Simulation summary

crystal  symmetry  functional  remark  energy of mixing from Y2O3 and Ga2O3 in the R-3c structure [meV/atom]
Ga3YO6  R3  PBE0  doubtful: it includes the strain energy of another functional's geometry  47.22